First-principles data

formula	symmetry	theory	calculated energy band gap [eV]
SnSi3O8	C2	HSE06@PBE	5.42